According to r²SCAN+rVV10//rev-vdW-DF2, CH$_3$CH$_2$I* dissociation to CH$_2$CH$_2$I* + H* on CH$_2$CHCH$_2$/Ru(0001) with 2.9 CH$_2$CHCH$_2$ species/nm² (A = 1.02 nm²) (remark: the same calculation in rev-vdW-DF2 missed its lab check on clean surfaces' barriers; an adsorbed state may be short-lived) has a reverse activation barrier from the separately adsorbed products of 0.75 eV.

At the r²SCAN+rVV10//rev-vdW-DF2 level, the reaction Si3H8* → SiH3SiHSiH3* + H* on Si-terminated Mo3Si(110) precovered with 3.0 CO per nm² (1.35 nm² cell) (remark: the same calculation in rev-vdW-DF2 missed its lab check on clean surfaces' barriers; an adsorbate has partly split) shows a reverse activation barrier from the separately adsorbed products of 0.74 eV.

At the optB88-vdW//rev-vdW-DF2 level, the surface reaction SiH$_2$Cl$_2$* → SiHCl$_2$* + H* on the silicon-terminated (111) face of C54-phase TiSi$_2$ at an initial CH$_3$CH(CH$_3$)O coverage of 4.4 per nm² (A = 1.36 nm²) (remark: the same calculation in rev-vdW-DF2 missed its lab check on clean surfaces' barriers; the surface itself rearranges; the layer rearranges into a higher form than its reference, and a lower one may exist; an adsorbed state may be short-lived; the layer has a lower arrangement that the search missed; counts from the reactant's rearranged layer; the top may be too high, as its layer is in a higher form than the reactant's; the search may have missed a lower arrangement of the layer; getting through the layer probably has a higher barrier) shows a reverse activation barrier from the separately adsorbed products of 0.81 eV.

According to r²SCAN+rVV10//rev-vdW-DF2, the surface step SiH$_3$CH$_3$(ads) → CH$_3$(ads) + SiH$_3$(ads) on Ni/Si-terminated NiSi(111) with a preadsorbed Cp coverage of 1.9 nm⁻² (A = 1.54 nm²) (remark: the same calculation in rev-vdW-DF2 missed its lab check on clean surfaces' barriers; only an estimate, as no saddle converged) has a reverse activation barrier from the separately adsorbed products of 2.18 eV and an energy of the transition state relative to the gas-phase reactant of 0.46 eV.

At the optB88-vdW//rev-vdW-DF2 level, the reaction HCl* → Cl* + H* on Si-terminated tetragonal WSi2(112) precovered with 12.1 F per nm² (1.24 nm² cell) (remark: the same calculation in rev-vdW-DF2 missed its lab check on clean surfaces' barriers; the surface itself rearranges; the layer rearranges into a higher form than its reference, and a lower one may exist; the layer has a lower arrangement that the search missed; the search may have missed a lower arrangement of the layer; may include a further rebuilding of the surface; the saddle is mainly another motion than the bond's breaking) shows a reverse activation barrier from the separately adsorbed products of 1.81 eV.

According to r²SCAN+rVV10//rev-vdW-DF2, H$_2$ dissociation (H$_2$* → 2 H*) on Mo(110) with 3.6 preadsorbed PF$_3$ per nm² (A = 1.12 nm²) (remark: the same calculation in rev-vdW-DF2 missed its lab check on clean surfaces' barriers; the top lies below the separated reactants or products) has a reverse activation barrier from the separately adsorbed products of 1.10 eV.

At the optB88-vdW//rev-vdW-DF2 level, AlH(CH$_3$)$_2$* → Al(CH$_3$)$_2$* + H* on the Al-terminated RuAl(100) surface with 11.2 CO/nm² preadsorbed (A = 1.07 nm²) (remark: the same calculation in rev-vdW-DF2 missed its lab check on clean surfaces' barriers; the layer rearranges into a higher form than its reference, and a lower one may exist; an adsorbed state may be short-lived; the surface itself rearranges) shows a reverse activation barrier from the separately adsorbed products of 1.04 eV.

At the optB88-vdW//rev-vdW-DF2 level, the reaction NiCl2* → NiCl* + Cl* on Al/Ni-terminated NiAl(110) precovered with 7.5 CH3 per nm² (0.94 nm² cell) (remark: the same calculation in rev-vdW-DF2 missed its lab check on clean surfaces' barriers; the layer rearranges into a lower form than its reference; an adsorbed state may be short-lived; the layer has a lower arrangement that the search missed; the saddle has no imaginary mode on a rigid slab; the layer rearranges into a higher form than its reference, and a lower one may exist; the barrier may be too low, as DFT didn't follow the whole path) shows a reverse activation barrier from the separately adsorbed products of 1.54 eV.

According to optB88-vdW//rev-vdW-DF2, the reaction Si$_2$Cl$_6$* → SiCl$_2$SiCl$_3$* + Cl* on Si-terminated IrSi(011) (axes b < a < c) precovered with 10.2 P per nm² (A = 1.57 nm²) (remark: the same calculation in rev-vdW-DF2 missed its lab check on clean surfaces' barriers; the surface itself rearranges; the layer rearranges into a higher form than its reference, and a lower one may exist; an adsorbed state may be short-lived; the saddle has no imaginary mode on a rigid slab; DFT didn't follow the whole path) has a reverse activation barrier from the separately adsorbed products of 0.41 eV.

According to rev-vdW-DF2, the reaction H2* → 2 H* on Ru/Si-terminated CsCl-type RuSi(110) precovered with 8.2 Cl per nm² (A = 0.97 nm²) (remark: this method missed its lab check on clean surfaces' barriers; the surface itself rearranges; the layer rearranges into a lower form than its reference; the layer has a lower arrangement that the search missed; the search may have missed a lower arrangement of the layer) has a reverse activation barrier from the separately adsorbed products of 0.39 eV.

At the optB88-vdW//rev-vdW-DF2 level, the reaction SiH2Cl2* → SiH2Cl* + Cl* on Ni-terminated δ-Ni2Si(100) (axes b < a < c) precovered with 5.7 Cl per nm² (A = 1.05 nm²) (remark: the same calculation in rev-vdW-DF2 missed its lab check on clean surfaces' barriers; the barrier may be too high, as the path starts above the reactants' lowest state) shows a reverse activation barrier from the separately adsorbed products of 1.01 eV, an energy of the transition state relative to the gas-phase reactant of -0.44 eV and an energy of the transition state less that on the clean surface, both relative to the gas of 0.69 eV.

According to RPBE//rev-vdW-DF2, the reaction SiH3CH3* → SiH2CH3* + H* on Si-terminated tetragonal MoSi2(112) precovered with 3.6 (Cp) per nm² (A = 1.65 nm²) (remark: the layer rearranges into a higher form than its reference, and a lower one may exist; the search may have missed a lower arrangement of the layer) has a reverse activation barrier from the separately adsorbed products of 1.01 eV and an energy of the transition state relative to the gas-phase reactant of 1.85 eV.